Computed values

According to r2SCAN+rVV10, Yb(110) on top of cubic GaN(110) (remark: this method failed a lab check: work of separation) has a work of interfacial separation of 2.47 J m-2. According to r2SCAN+rVV10, NiAl(111) on top of SrN2O6(111) (remark: this method failed a lab check: work of separation) has a work of interfacial separation of 1.10 J m-2. At the r2SCAN+rVV10 level, Cu2O(110) on top of SrN2O6(110) shows a work of interfacial separation of 0.51 J m-2, a d_min (film–substrate) of 1.89 Å and an interface dipole of 0.02 eV. According to r2SCAN+rVV10, ErMg(110) on top of Te(10-10) (remark: this method failed a lab check: work of separation) has a work of interfacial separation of 2.42 J m-2. According to r2SCAN+rVV10, AgAlS2(101) on top of Sr2In2O5(100) has a work of interfacial separation of 1.85 J m-2, a d_min (film–substrate) of 1.73 Å and an interface dipole of 0.53 eV. According to r2SCAN+rVV10, Sb2Te2Se(0001) on top of SrSiO3(10-1) has a work of interfacial separation of 0.31 J m-2, a d_min (film–substrate) of 3.03 Å and an interface dipole of 0.06 eV. According to r2SCAN+rVV10, Cs2ZrCl6(100) on top of Sr4P2O(001) has a work of interfacial separation of 0.20 J m-2, a d_min (film–substrate) of 3.19 Å and an interface dipole of -0.47 eV. At the r2SCAN+rVV10 level, Ba3P2O8(01-15) on top of BaH2(011) shows a work of interfacial separation of 0.87 J m-2, a d_min (film–substrate) of 2.56 Å and an interface dipole of -0.18 eV.